## C3H5N2O4PZn (P2_1/c)
r2SCAN+rVV10 results
average Bader charge of Zn: 1.37 e
average Bader charge of C: 0.62 e
average Bader charge of P: 3.88 e
average Bader charge of O: -1.51 e
average Bader charge of N: -1.35 e
average Bader charge of H: 0.33 e

## TaPt6Ag (P4/mmm)
r2SCAN results
average Bader charge of Ta: 1.91 e
average Bader charge of Pt: -0.36 e
average Bader charge of Ag: 0.27 e

## MnNi4Pt5 (Pmmm)
r2SCAN results
average Bader charge of Mn: 1.01 e
average Bader charge of Ni: 0.42 e
average Bader charge of Pt: -0.54 e

## YAuTe2 (Cc)
r2SCAN+rVV10 results
average Bader charge of Y: 1.85 e
average Bader charge of Au: -0.40 e
average Bader charge of Te: -0.73 e

## MgFe6P4 (P-6m2)
r2SCAN results
average Bader charge of Mg: 1.67 e
average Bader charge of Fe: 0.38 e
average Bader charge of P: -0.99 e

## Cu2SnSiAs4 (I-4)
r2SCAN results
average Bader charge of Cu: 0.23 e
average Bader charge of Sn: 0.76 e
average Bader charge of Si: 1.12 e
average Bader charge of As: -0.59 e

## PdAuSn6 (C2/m)
r2SCAN results
average Bader charge of Pd: -0.85 e
average Bader charge of Au: -1.00 e
average Bader charge of Sn: 0.31 e

## CuZrSnS4 (Imma)
r2SCAN results
average Bader charge of Cu: 0.62 e
average Bader charge of Zr: 2.12 e
average Bader charge of Sn: 1.41 e
average Bader charge of S: -1.04 e

## Cs5Au2Po (I4/mcm)
r2SCAN results
average Bader charge of Cs: 0.67 e
average Bader charge of Au: -0.95 e
average Bader charge of Po: -1.47 e

## Ca3MgNi (C2/m)
r2SCAN results
average Bader charge of Ca: 1.13 e
average Bader charge of Mg: -1.78 e
average Bader charge of Ni: -1.61 e

## Ba(PF6)2 (P-4m2)
r2SCAN+rVV10 results
average Bader charge of Ba: 1.79 e
average Bader charge of P: 3.99 e
average Bader charge of F: -0.81 e

## Pd9PtBi2 (P4/mmm)
r2SCAN results
average Bader charge of Pd: -0.12 e
average Bader charge of Pt: -0.28 e
average Bader charge of Bi: 0.70 e

## cubic Pb2MgTeO6
r2SCAN results
average Bader charge of Pb: 1.44 e
average Bader charge of Mg: 1.78 e
average Bader charge of Te: 3.47 e
average Bader charge of O: -1.36 e

## Na3PdO4 (P2/c)
r2SCAN results
average Bader charge of Na: 0.86 e
average Bader charge of Pd: 1.54 e
average Bader charge of O: -1.03 e

## Cu3NiBr8 (C2/m)
r2SCAN+U+rVV10 results
average Bader charge of Cu: 0.82 e
average Bader charge of Ni: 1.01 e
average Bader charge of Br: -0.43 e

## Cs2TcCl5F (I4mm)
r2SCAN+rVV10 results
average Bader charge of Cs: 0.88 e
average Bader charge of Tc: 1.85 e
average Bader charge of Cl: -0.59 e
average Bader charge of F: -0.67 e